Calculated properties

- Cu2In2S3Te in C2: DFT-HSE06 computed E_g (direct) 1.177 eV
- BaCa5O6 in C2/m: DFT-r2SCAN computed E_g (direct) 3.746 eV
- BeAu2F4 in I-42m: DFT-PBEsol heat of formation -1.42 eV per atom
- Rh4NiSi2 in R-3m: MACE-MPA-0 (machine-learned potential) shear modulus (VRH average) 80.23 GPa, Young's modulus (Voigt–Reuss–Hill average) 214.7 GPa, c11 324.5 GPa, c12 195.6 GPa, c13 160.0 GPa, c33 313.8 GPa